## W₂Nb (space group #139)
PBE results
atomic volume: 17 A^3/atom